| Crystal | Symmetry | Case | Functional | Remark | Result |
|---|---|---|---|---|---|
| oxygen interstitial defect in a-In-Zn-O, In/Zn = 5/1 | - | at a site where it rests at charge 0 as a peroxide ion, with O bonded to In at 2.31 Å, In at 2.36 Å, In at 2.42 Å, and O bonded to Zn at 2.06 Å, In at 2.20 Å, In at 2.39 Å | DFT-HSE06 | a learned potential made the glass; not checked against measurements, and a related check on crystals missed; a single hole may be bound too weakly; one site in one model; a lower form of another sort isn't counted | transition level below conduction band (0/-1) -0.27 eV; transition level below conduction band (-1/-2) 0.86 eV |
| aqueous cleavage of the Zn-O bond of Zn(OH)(H2O)2-OZn(OH)(H2O)2 (a cluster model of an oxide of In, Ga, Zn or Sn, such as IGZO or ITO) by acid hydrolysis with H3O⁺ | - | microsolvated by 3 additional H2O, c(etchant) = 1 mol/L, bond hydrolysis | ωB97M-V/SMD//B3LYP-D4 | this method missed its lab check; the metal has fewer neighbors than in many solids, so may react far more easily than its film; the metal may hold too few waters; ωB97M-V's barriers on metals are below measured ones; forms with a further bridge, which can be much lower, were left out | gas-phase electronic part of the Gibbs energy barrier at 25 °C 23.8 kJ/mol; continuum solvation part of the Gibbs energy barrier at 25 °C 13.4 kJ/mol; zero-point part of the Gibbs energy barrier at 25 °C -3.1 kJ/mol |
| amorphous In-Ga-Zn oxide (In:Ga:Zn = 1:1:4) | - | Zn atom (bonded to 4 O; 3.21 Å from the defect) at interstitial H (charge -1; as a hydroxyl; nearest metals Zn at 2.3 Å, Zn at 2.5 Å, Zn at 2.5 Å, Zn at 2.6 Å and Zn at 2.9 Å) | LAK on r2SCAN geometries | such values missed their lab check; a learned potential made the glass; metals trap two of the electrons, and in HSE06 such forms are almost never as stable as charge +1; includes a lasting rearrangement of the glass | quadrupole coupling C_Q of ⁶⁷Zn 11.3 MHz |
| cyclo[CCHCHCHCHCH] adsorbed on Ir(100) | - | - | RPBE//rev-vdW-DF2 | the same calculation in rev-vdW-DF2 missed its lab check | formation energy (against CH4(g) and H2(g)) 6.80 eV |
| CuAu-ordered AlGaAs2 | - | point defect Mn(i), ordered alloy | r2SCAN with HSE06 band edges | a lower state may be missing; such peaks were too low in GaN | emission peak if radiative (hole capture at charge +1) 0.46 eV |
| the reaction cyclo[CH(SiH)CHCHCHCH]* → cyclo[CH(Si)CHCHCHCH]* + H* on Si/Ti-terminated C54-TiSi2(131) (axes a < b < c) | - | - | RPBE//rev-vdW-DF2 | not checked against measurements | reaction energy (each species adsorbed separately) -0.02 eV |
| ZrSiO4 | I41/amd | vacancy of Zr, net spin 0 μB at charge 0 and 1 μB at charge -1, in a metastable form at charge -1 | HISS + one-dimensional multiphonon theory with HSE06 coupling | a lower electronic state was found; one charge is never the lowest (negative U); the carrier changes its orbital on the way; one vibration describes it poorly; from an extrapolated curve; near or past the s-wave limit, so it only shows fast capture; such values missed their lab check badly, and real capture can be far faster | direct multiphonon capture cross-section at 300 K (electron capture at charge 0) 9.7e-15 cm² |
| monoclinic Ga2O3 | - | point defect Se(O), threefold-coordinated O site with two octahedral Ga neighbors, charge state +2, Se relaxed off-site, no free-carrier scattering, 1×10²⁰ defects/cm³ | HSE06 (partly with r2SCAN force constants) + T-matrix and Boltzmann transport | the same calculation in r2SCAN missed its lab check on dopants that give free carriers | mean phonon-defect scattering rate from the mass change alone (1.5 THz) 0.38 ns⁻¹; mean phonon-defect scattering rate from the mass change alone (2 THz) 1.7 ns⁻¹; mean phonon-defect scattering rate from the mass change alone (3 THz) 18 ns⁻¹; mean phonon-defect scattering rate from the mass change alone (4 THz) 26 ns⁻¹; mean phonon-defect scattering rate from the mass change alone (6 THz) 28 ns⁻¹ |
| reaction Ru(dmbd)(CO)3* → Ru(CO)3* + dmbd* on Ru(10-15) precovered with 11.8 H per nm² | - | 1.69 nm² cell, dmbd: 2,3-dimethylbutadiene | RPBE//rev-vdW-DF2 | an adsorbed state may be short-lived; it may split as it lands; DFT didn't follow the whole path; the reactant is unbound in this method, so this means little | activation barrier from the adsorbed reactant 0.84 eV |
| Nb3Al | Pm-3n | free-standing 0.72 nm thick (100) film, 5 atomic layers, both faces Al/Nb-terminated | DFT-r2SCAN | this method missed its lab check on elements' work functions; magnetic here, unlike the bulk, perhaps spuriously | work function 4.20 eV |
| Ge-I | - | Bi(Ge)-S(Ge) pair, lowest-energy configuration for each charge state | DFT-HSE06 | - | change in formation energy at a hydrostatic volume change of -1.5% (charge +1, Fermi level at the valence band top) 99 meV; change in formation energy at a hydrostatic volume change of +1.5% (charge +1, Fermi level at the valence band top) -100 meV; change in formation energy at -2% biaxial strain in the (001) plane in the most favourable orientation (charge +1, Fermi level at the valence band top) 245 meV; change in formation energy at +2% biaxial strain in the (001) plane in the most favourable orientation (charge +1, Fermi level at the valence band top) -20 meV; change in formation energy at -1% strain under uniaxial stress along [110] in the most favourable orientation (charge +1, Fermi level at the valence band top) 70 meV; change in formation energy at +1% strain under uniaxial stress along [110] in the most favourable orientation (charge +1, Fermi level at the valence band top) -39 meV |
| solid Mg(C5Me5)(C2H12B2N)(thf) (C2H12B2N has SMILES [BH3-][N+]([BH3-])(C)C) | - | molecular solid, P21/c, 4 f.u. per primitive cell | PBE0-D4//rev-vdW-DF2 | the same calculation in rev-vdW-DF2 missed its lab check on differences between like compounds | static sublimation energy (no vibrations) 110.3 kJ/mol; sublimation enthalpy at 298 K 105.6 kJ/mol; D4 dispersion part of the static sublimation energy 118.6 kJ/mol |